First-principles data

crystal & space group & case & method & lowering of the step energy by relaxation (per period) [meV] & number of missing neighbours per period (within 2.98 Å, beyond the terraces') & step period [Å] & step height [Å] \\
\hline
cubic NiAl & Pm-3m & [001]-oriented step edge on the (110) face, unreconstructed monolayer-high step on vicinal (320) with 10.1 Å wide terraces, second most favorable edge termination in PBEsol at the midpoint of the chemical potential range, 8-fold Ni as its least coordinated atom, Al-deficient by 0.5 atoms per step repeat compared with bulk plus terraces & PBEsol & 45 & 2 & 2.86 & 2.02 \\